Computed values

Q: What does Boltzmann equation in the hybrid HSE06 give for ZnMnS₂ (P4̄m2) (temperature: 300) (remark: without scattering by spins)?
A: The directionally averaged HSE06 κL at room temperature is 24.3 W/m·K, the min. principal κL (300 K, BTE, HSE06) is 23.85 W/m·K and the max/min LTC anisotropy at room temperature (DFT-HSE06 + BTE) is 1.03.

Q: What does Boltzmann equation in the hybrid HSE06 give for SnWMo2O8 (Cm) (temperature: 300)?
A: The directionally averaged HSE06 κL at room temperature is 23.7 W/m·K, the min. principal κL (300 K, BTE, HSE06) is 17.14 W/m·K, the max/min LTC anisotropy at room temperature (DFT-HSE06 + BTE) is 1.59, the HSE06-BTE average phonon linewidth normalized by frequency at room temperature is 0.57 % and the off-diagonal share of the lattice thermal conductivity at room temperature in an HSE06 BTE calculation is 0.63 %.